{"compound": "all-amorphous Al2O3-on-InGa3Zn2O8 stack", "system": "Zn atom (bonded to 3 O at 1.98 to 2.23 Å and 1 Ga at 2.56 Å; 1.5 Å from the defect's centre; 6.5 Å into the amorphous InGa3Zn2O8 from the interface) at an O vacancy (charge 0; 6.5 Å into the amorphous InGa3Zn2O8 from the interface) in a stack", "method": "HSE06", "remark": "one small model of the interface", "ground-state IAO charge of Zn [e]": 1.29}
{"compound": "a-SiO2-coated a-InGaZnO4 (model structure 2)", "system": "Zn atom (bonded to 4 O at 1.90 to 2.09 Å; 3.2 Å from the defect's centre; 1.8 Å into the amorphous InGaZnO4 from the interface) at an O vacancy with added F (charge +1; 4.0 Å into the amorphous InGaZnO4 from the interface) in a stack", "method": "HSE06", "remark": "one small model of the interface; includes a wider rearrangement of the stack; atoms move off their sites", "ground-state IAO charge of Zn [e]": 1.53}